Task: estimate the r²SCAN result for a substitutional Se impurity at the Cl site in Cs2PuCl6 (P-3m1) (1 out of 18) (remark: doubtful: the cell isn't fully relaxed).
Answer: substitution energy E_sub 2.25 eV

Q: What does revTPSS give for a substitutional Bi impurity at the Sb site (site 1 of 2) in Al5As3Sb2 (Cm) (1 out of 6) (remark: doubtful: it includes the strain energy of another functional's geometry)?
A: The substitution energy E_sub is 0.61 eV.

Task: estimate the HSE result for La substituting for Y in YTaN2 (P63/mmc) (1 in 8).
Answer: average DOS within approximately ±0.4 eV of the Fermi level 0.034 states/eV per atom

Task: estimate the rev-vdW-DF2 result for a Cd4HgTe5(100) slab (I-4m2) (4.6 Å thick film) (remark: doubtful: it includes the strain energy of another functional's geometry).
Answer: surface energy γ 0.26 J m-2